| formula | space group | case | method | result |
|---|---|---|---|---|
| TaW2B6 | R-3m | -0.5% uniaxial strain along [11-20] | r2SCAN+SOC | density of electronic states g(E) within roughly 0.2 eV on either side of the Fermi level 0.288 states/eV per atom; E(ε) − E(0) 0.341 meV atom⁻¹; longitudinal stress in uniaxial tension (+) or compression (−) -2.488 GPa |
| stannite CuZn2InS4 | I-42m | - | r²SCAN | softest optical mode frequency at q = 0 (negative if unstable) 82.65 cm^-1 |